Simulation summary

When Mo2TiHfC4 [No. 12] (-3% [010] uniaxial strain) is calculated with LDA (VWN), the density of states within about 0.2 eV of the Fermi energy is 0.277 states/eV per atom.